Relaxed structures from a DFT study of the etch step (*Si)GeI3 + H2O(g) → *SiH + GeI3(OH)(g) (H2O breaking the last Ge-Si back bond) on Si(111), with one H on each top Si atom

They can include metastable forms, forms that only their symmetry keeps from distorting, and reference structures, such as a clean host or a free molecule. Many lattices were held, and may come from another functional. Learned potentials proposed many of the starting structures, and made any amorphous part.

A slab (1 Ge, 19 H, 3 I, 1 O and 54 Si atoms), relaxed in r2SCAN+rVV10 with the first 27 atoms held:
78
Lattice="11.531 0 0 -5.7655 9.9861 0 0 0 27.5" pbc="T T F"
H 1.922 1.11 6
H 5.765 1.11 6
H 9.609 1.11 6
H 0 4.438 6
H 3.844 4.438 6
H 7.687 4.438 6
H -1.922 7.767 6
H 1.922 7.767 6
H 5.766 7.767 6
Si 1.922 1.11 7.496
Si 5.765 1.11 7.496
Si 9.609 1.11 7.496
Si 0 4.438 7.496
Si 3.844 4.438 7.496
Si 7.687 4.438 7.496
Si -1.922 7.767 7.496
Si 1.922 7.767 7.496
Si 5.766 7.767 7.496
Si 0 0 8.28
Si 3.844 0 8.28
Si 7.687 0 8.28
Si -1.922 3.329 8.28
Si 1.922 3.329 8.28
Si 5.766 3.329 8.28
Si -3.844 6.657 8.28
Si 0 6.657 8.28
Si 3.844 6.657 8.28
Si 0.003 0.003 10.62
Si 3.844 0.007 10.628
Si -1.916 3.327 10.621
Si 1.924 3.328 10.639
Si 5.763 3.331 10.636
Si 0.009 6.653 10.629
Si 3.847 6.652 10.635
Si 7.681 6.651 10.626
Si 1.921 9.984 10.618
Si 0 2.217 11.418
Si 3.846 2.225 11.444
Si 7.692 2.217 11.39
Si -1.92 5.55 11.39
Si 1.932 5.543 11.446
Si -3.841 8.871 11.389
Si -0.002 8.874 11.397
Si 3.847 8.878 11.389
Si 5.762 5.543 11.45
Si 7.704 2.208 13.725
Si -1.916 5.552 13.728
Si -3.836 8.868 13.725
Si -0.003 8.873 13.737
Si 3.85 8.887 13.725
Si -0.005 2.213 13.769
Si 3.846 2.195 13.82
Si 1.908 5.56 13.822
Si 5.788 5.554 13.829
Si 1.902 1.08 14.519
Si 5.803 1.095 14.514
Si 9.608 1.102 14.524
Si -0.026 4.428 14.526
Si 7.728 4.411 14.512
Si -1.921 7.763 14.508
Si 1.932 7.805 14.513
Si 5.766 7.801 14.517
Si 3.845 4.435 14.558
H 1.873 0.989 16
H 5.879 1.059 16.002
H 9.571 1.079 16.013
H -0.105 4.431 16.011
H 7.811 4.36 15.998
H -1.928 7.762 16.004
H 1.94 7.895 16
H 5.764 7.894 16.003
Ge 3.851 4.449 17.034
O 0.067 2.141 17.608
H 0.993 2.104 17.883
I 3.809 2.133 18.14
H -0.291 2.88 18.111
I 1.876 5.641 18.133
I 5.871 5.561 18.115

A slab (1 Ge, 19 H, 3 I, 1 O and 54 Si atoms), relaxed in r2SCAN+rVV10 with the first 27 atoms held:
78
Lattice="11.531 0 0 -5.7655 9.9861 0 0 0 27.5" pbc="T T F"
H 1.922 1.11 6
H 5.765 1.11 6
H 9.609 1.11 6
H 0 4.438 6
H 3.844 4.438 6
H 7.687 4.438 6
H -1.922 7.767 6
H 1.922 7.767 6
H 5.766 7.767 6
Si 1.922 1.11 7.496
Si 5.765 1.11 7.496
Si 9.609 1.11 7.496
Si 0 4.438 7.496
Si 3.844 4.438 7.496
Si 7.687 4.438 7.496
Si -1.922 7.767 7.496
Si 1.922 7.767 7.496
Si 5.766 7.767 7.496
Si 0 0 8.28
Si 3.844 0 8.28
Si 7.687 0 8.28
Si -1.922 3.329 8.28
Si 1.922 3.329 8.28
Si 5.766 3.329 8.28
Si -3.844 6.657 8.28
Si 0 6.657 8.28
Si 3.844 6.657 8.28
Si -1.921 3.327 10.628
Si 1.922 3.328 10.628
Si 5.766 3.328 10.628
Si 0.002 6.655 10.627
Si 3.845 6.655 10.631
Si 7.686 6.655 10.628
Si -1.924 9.984 10.624
Si 1.924 9.983 10.628
Si 5.765 9.984 10.629
Si 0.001 2.218 11.413
Si 3.844 2.215 11.407
Si 7.688 2.216 11.41
Si -1.921 5.547 11.41
Si 1.923 5.546 11.417
Si 5.767 5.544 11.42
Si -3.843 8.874 11.413
Si -0.002 8.876 11.406
Si 3.845 8.874 11.422
Si 0.004 2.217 13.765
Si 3.844 2.212 13.756
Si 7.689 2.213 13.759
Si -1.918 5.545 13.759
Si 1.928 5.542 13.767
Si 5.766 5.539 13.774
Si -3.844 8.873 13.763
Si -0.002 8.876 13.753
Si 3.848 8.872 13.779
Si 1.925 1.105 14.525
Si 5.767 1.105 14.521
Si 9.613 1.111 14.525
Si 0.003 4.437 14.525
Si 3.844 4.424 14.526
Si 7.696 4.431 14.52
Si -1.92 7.763 14.521
Si 1.915 7.765 14.516
Si 5.773 7.758 14.531
H 1.927 1.106 16.021
H 5.768 1.1 16.017
H 9.61 1.133 16.022
H -0.002 4.44 16.021
H 3.837 4.395 16.015
H 7.72 4.418 16.015
H -1.913 7.761 16.018
H 1.884 7.782 16.011
H 5.791 7.761 16.025
H 1.713 6.31 17.849
O 2.508 5.766 17.929
I 5.801 5.269 18.573
I 3.875 8.941 18.575
Ge 3.673 6.481 19.049
I 2.901 6.115 21.408

A slab (1 Ge, 19 H, 3 I, 1 O and 54 Si atoms), relaxed in r2SCAN+rVV10 with the first 27 atoms held:
78
Lattice="11.531 0 0 -5.7655 9.9861 0 0 0 27.5" pbc="T T F"
H 1.922 1.11 6
H 5.765 1.11 6
H 9.609 1.11 6
H 0 4.438 6
H 3.844 4.438 6
H 7.687 4.438 6
H -1.922 7.767 6
H 1.922 7.767 6
H 5.766 7.767 6
Si 1.922 1.11 7.496
Si 5.765 1.11 7.496
Si 9.609 1.11 7.496
Si 0 4.438 7.496
Si 3.844 4.438 7.496
Si 7.687 4.438 7.496
Si -1.922 7.767 7.496
Si 1.922 7.767 7.496
Si 5.766 7.767 7.496
Si 0 0 8.28
Si 3.844 0 8.28
Si 7.687 0 8.28
Si -1.922 3.329 8.28
Si 1.922 3.329 8.28
Si 5.766 3.329 8.28
Si -3.844 6.657 8.28
Si 0 6.657 8.28
Si 3.844 6.657 8.28
Si -0.002 0.003 10.625
Si 3.842 0.009 10.622
Si 7.689 0 10.619
Si -1.92 3.326 10.626
Si 1.922 3.328 10.637
Si 5.765 3.332 10.638
Si 0.008 6.651 10.622
Si 3.847 6.655 10.638
Si 7.679 6.653 10.624
Si 0.001 2.219 11.425
Si 3.845 2.228 11.439
Si 7.689 2.215 11.41
Si 1.932 5.543 11.439
Si -1.921 5.552 11.383
Si -3.841 8.874 11.384
Si -0.003 8.874 11.372
Si 3.842 8.878 11.41
Si 5.762 5.545 11.453
Si -1.923 5.564 13.714
Si -3.831 8.869 13.715
Si -0.017 8.865 13.699
Si 0 2.219 13.78
Si 3.845 2.2 13.813
Si 7.688 2.212 13.757
Si 1.905 5.559 13.812
Si 5.79 5.561 13.834
Si 3.839 8.878 13.757
Si 1.912 1.075 14.522
Si 5.782 1.07 14.51
Si 9.607 1.106 14.526
Si -0.036 4.447 14.521
Si 7.731 4.426 14.517
Si -1.92 7.768 14.509
Si 1.897 7.798 14.511
Si 5.78 7.807 14.518
Si 3.845 4.44 14.553
H 1.91 0.972 16.007
H 5.794 0.967 15.995
H 9.598 1.101 16.022
H 7.846 4.389 15.995
H -0.126 4.497 16.006
H -1.892 7.783 15.998
H 1.817 7.857 15.997
H 5.808 7.918 15.997
Ge 3.831 4.436 17.009
O 7.623 6.581 17.511
H 7.479 5.67 17.799
H 6.838 7.038 17.835
I 1.826 3.292 18.08
I 5.828 3.254 18.095
I 3.84 6.752 18.1

A slab (1 Ge, 19 H, 3 I, 1 O and 54 Si atoms), relaxed in r2SCAN+rVV10 with the first 27 atoms held:
78
Lattice="11.531 0 0 -5.7655 9.9861 0 0 0 27.5" pbc="T T F"
H 1.922 1.11 6
H 5.765 1.11 6
H 9.609 1.11 6
H 0 4.438 6
H 3.844 4.438 6
H 7.687 4.438 6
H -1.922 7.767 6
H 1.922 7.767 6
H 5.766 7.767 6
Si 1.922 1.11 7.496
Si 5.765 1.11 7.496
Si 9.609 1.11 7.496
Si 0 4.438 7.496
Si 3.844 4.438 7.496
Si 7.687 4.438 7.496
Si -1.922 7.767 7.496
Si 1.922 7.767 7.496
Si 5.766 7.767 7.496
Si 0 0 8.28
Si 3.844 0 8.28
Si 7.687 0 8.28
Si -1.922 3.329 8.28
Si 1.922 3.329 8.28
Si 5.766 3.329 8.28
Si -3.844 6.657 8.28
Si 0 6.657 8.28
Si 3.844 6.657 8.28
Si 3.845 0.008 10.625
Si 7.69 0 10.627
Si 11.527 0.001 10.625
Si -1.921 3.326 10.619
Si 1.926 3.326 10.638
Si 5.763 3.327 10.638
Si 0.01 6.652 10.622
Si 3.844 6.657 10.637
Si 7.678 6.654 10.622
Si -0.002 2.22 11.411
Si 7.692 2.22 11.41
Si 1.931 5.541 11.439
Si 5.758 5.542 11.439
Si -1.922 5.55 11.37
Si -3.84 8.875 11.383
Si -0.003 8.873 11.385
Si 3.844 8.877 11.425
Si 3.845 2.223 11.454
Si -1.923 5.566 13.695
Si -3.83 8.869 13.715
Si -0.013 8.867 13.718
Si -0.001 2.221 13.759
Si 3.847 2.189 13.835
Si 7.694 2.221 13.757
Si 1.904 5.556 13.811
Si 5.782 5.555 13.813
Si 3.844 8.877 13.78
Si 1.896 1.077 14.521
Si 5.799 1.075 14.519
Si 9.612 1.114 14.526
Si -0.041 4.445 14.508
Si 7.727 4.443 14.511
Si -1.922 7.761 14.506
Si 1.899 7.792 14.523
Si 5.79 7.793 14.52
Si 3.842 4.434 14.554
H 1.821 0.995 16.001
H 5.892 0.988 15.997
H 9.611 1.125 16.022
H -0.138 4.49 15.993
H 7.821 4.483 15.997
H -1.924 7.715 15.994
H 1.815 7.842 16.008
H 5.877 7.845 16.006
Ge 3.823 4.444 17.009
O 3.922 0.049 17.456
H 4.399 0.829 17.77
H 3.063 0.12 17.885
I 1.807 3.291 18.077
I 5.823 3.265 18.099
I 3.846 6.75 18.087

A slab (1 Ge, 19 H, 3 I, 1 O and 54 Si atoms), relaxed in r2SCAN+rVV10 with the first 27 atoms held:
78
Lattice="11.531 0 0 -5.7655 9.9861 0 0 0 27.5" pbc="T T F"
H 1.922 1.11 6
H 5.765 1.11 6
H 9.609 1.11 6
H 0 4.438 6
H 3.844 4.438 6
H 7.687 4.438 6
H -1.922 7.767 6
H 1.922 7.767 6
H 5.766 7.767 6
Si 1.922 1.11 7.496
Si 5.765 1.11 7.496
Si 9.609 1.11 7.496
Si 0 4.438 7.496
Si 3.844 4.438 7.496
Si 7.687 4.438 7.496
Si -1.922 7.767 7.496
Si 1.922 7.767 7.496
Si 5.766 7.767 7.496
Si 0 0 8.28
Si 3.844 0 8.28
Si 7.687 0 8.28
Si -1.922 3.329 8.28
Si 1.922 3.329 8.28
Si 5.766 3.329 8.28
Si -3.844 6.657 8.28
Si 0 6.657 8.28
Si 3.844 6.657 8.28
Si 3.845 0.008 10.624
Si 7.69 0 10.627
Si 11.528 0.001 10.625
Si -1.92 3.325 10.619
Si 1.926 3.326 10.638
Si 5.763 3.327 10.638
Si 0.01 6.653 10.622
Si 3.844 6.657 10.637
Si 7.678 6.654 10.622
Si -0.001 2.22 11.413
Si 7.692 2.22 11.41
Si -1.921 5.55 11.37
Si 1.931 5.542 11.438
Si 5.759 5.542 11.439
Si -3.84 8.875 11.383
Si -0.003 8.873 11.385
Si 3.845 8.877 11.425
Si 3.846 2.223 11.452
Si -1.923 5.565 13.695
Si -3.83 8.87 13.714
Si -0.014 8.867 13.717
Si -0.001 2.221 13.762
Si 3.847 2.19 13.832
Si 7.693 2.22 13.757
Si 1.903 5.557 13.811
Si 5.783 5.556 13.812
Si 3.843 8.877 13.78
Si 1.899 1.077 14.523
Si 5.798 1.075 14.518
Si 9.611 1.113 14.528
Si -0.041 4.445 14.51
Si 7.727 4.441 14.511
Si -1.923 7.761 14.506
Si 1.898 7.793 14.523
Si 5.79 7.794 14.519
Si 3.842 4.436 14.551
H 1.835 0.994 16.004
H 5.887 0.99 15.996
H 9.609 1.122 16.023
H -0.137 4.491 15.995
H 7.82 4.482 15.997
H -1.924 7.717 15.994
H 1.814 7.843 16.008
H 5.878 7.847 16.005
Ge 3.828 4.445 17.005
O 3.951 0.023 17.473
H 4.412 0.818 17.772
H 3.123 0.038 17.964
I 1.816 3.294 18.082
I 5.826 3.261 18.093
I 3.848 6.751 18.083

A slab (1 Ge, 19 H, 3 I, 1 O and 54 Si atoms), relaxed in r2SCAN+rVV10 with the first 27 atoms held:
78
Lattice="11.531 0 0 -5.7655 9.9861 0 0 0 27.5" pbc="T T F"
H 1.922 1.11 6
H 5.765 1.11 6
H 9.609 1.11 6
H 0 4.438 6
H 3.844 4.438 6
H 7.687 4.438 6
H -1.922 7.767 6
H 1.922 7.767 6
H 5.766 7.767 6
Si 1.922 1.11 7.496
Si 5.765 1.11 7.496
Si 9.609 1.11 7.496
Si 0 4.438 7.496
Si 3.844 4.438 7.496
Si 7.687 4.438 7.496
Si -1.922 7.767 7.496
Si 1.922 7.767 7.496
Si 5.766 7.767 7.496
Si 0 0 8.28
Si 3.844 0 8.28
Si 7.687 0 8.28
Si -1.922 3.329 8.28
Si 1.922 3.329 8.28
Si 5.766 3.329 8.28
Si -3.844 6.657 8.28
Si 0 6.657 8.28
Si 3.844 6.657 8.28
Si -0.002 0.002 10.625
Si 3.844 0.009 10.622
Si 7.691 0 10.62
Si -1.92 3.325 10.626
Si 1.923 3.328 10.638
Si 5.767 3.331 10.638
Si 0.01 6.651 10.622
Si 3.848 6.654 10.638
Si 7.681 6.652 10.624
Si 0.001 2.218 11.426
Si 3.846 2.227 11.439
Si 7.689 2.215 11.412
Si 1.933 5.542 11.44
Si -1.919 5.551 11.383
Si -3.839 8.873 11.382
Si -0.001 8.874 11.373
Si 3.843 8.877 11.412
Si 5.764 5.544 11.451
Si -1.919 5.565 13.715
Si -3.829 8.868 13.713
Si -0.015 8.867 13.699
Si 0.001 2.219 13.781
Si 3.847 2.2 13.813
Si 7.689 2.213 13.759
Si 1.908 5.558 13.813
Si 5.793 5.56 13.831
Si 3.841 8.878 13.76
Si 1.913 1.074 14.52
Si 5.783 1.071 14.512
Si 9.608 1.106 14.528
Si -0.032 4.446 14.524
Si 7.735 4.429 14.516
Si -1.918 7.769 14.508
Si 1.898 7.797 14.512
Si 5.783 7.806 14.518
Si 3.849 4.44 14.555
H 1.911 0.968 16.005
H 5.794 0.968 15.997
H 9.598 1.102 16.023
H 7.851 4.402 15.995
H -0.121 4.496 16.009
H -1.892 7.785 15.997
H 1.816 7.857 15.998
H 5.818 7.908 15.999
Ge 3.843 4.44 17.01
O 7.664 6.585 17.547
H 7.403 5.693 17.81
H 6.947 7.133 17.887
I 1.855 3.268 18.081
I 5.863 3.286 18.087
I 3.831 6.757 18.096

A free molecule (1 Ge, 1 H, 3 I and 1 O atoms), relaxed in r2SCAN+rVV10:
6
pbc="F F F"
Ge 0.156 0.179 0.184
I -0.93 2.304 -0.604
I -1.023 -0.655 2.241
I 2.599 0.473 0.559
O 0.057 -1.04 -1.09
H -0.861 -1.262 -1.29
